Simulation summary

Task: estimate the r2SCAN with HSE06 band edges result for Sc$_{3}$RuC$_{4}$/ZnO (10$\bar{1}$0) (remark: this method failed its lab check).
Answer: electron barrier -0.22 eV and hole barrier 2.72 eV

Q: What does HSE06 with spin–orbit coupling give for In0.1875Ga0.8125P/Al0.5Ga0.5P on Al0.5Ga0.5P(001)?
A: The electron barrier from the first layer into the second is -0.248 eV, the hole barrier from the first layer into the second is 0.380 eV, the computed first layer's gap is 2.101 eV and the computed second layer's gap is 2.233 eV.